Ge3Sc2Ti3 in P63/mcm, No. 193, (0001) slab
functional: DFT (r2SCAN)
surface energy γ: 1.39 J/m2

Ca5Pt3 in P63/mcm, No. 193, (0001) slab
functional: DFT (r2SCAN)
surface energy γ: 0.65 J/m2